DFT results

## the reaction AlCl* → Al* + Cl* on Al/Rh-terminated RhAl(110) precovered with 5.9 Cl per nm², 1.01 nm² cell
RPBE//rev-vdW-DF2 results
remark: an adsorbed state may be short-lived; only an estimate, as no saddle converged; the top lies below the separated reactants or products
activation barrier from the adsorbed reactant: 1.76 eV
reverse activation barrier from the separately adsorbed products: -0.01 eV

## a-InGaZnO (In:Ga:Zn = 3:2:1), Zn atom (bonded to 4 O and 1 H; to 4 O without the defect; 2.00 Å from the defect) at interstitial H (charge -1; as H on metal; nearest metals In at 1.8 Å, Ga at 2.0 Å, Zn at 2.0 Å, Ga at 2.8 Å and Ga at 3.1 Å)
r2SCAN results
remark: such values missed their lab check; a learned potential made the glass; usually not the lowest form at this charge
quadrupole coupling C_Q of ⁶⁷Zn: -13.0 MHz
field-gradient asymmetry η: 0.43